Simulation summary

Q: What does DFT (PBE) give for ZrTiO4 (Cmmm, orthorhombic) ([001] axis strained uniaxially by +0.75%)?
A: The softest optical mode frequency at q = 0 (negative if unstable) is -222.8 cm⁻¹.

Q: What does DFT (r2SCAN) give for rutile TiO2 (P42/mnm, tetragonal) (+1.5% (100) biaxial strain)?
A: The softest optical mode frequency at q = 0 (negative if unstable) is -75.74 cm⁻¹.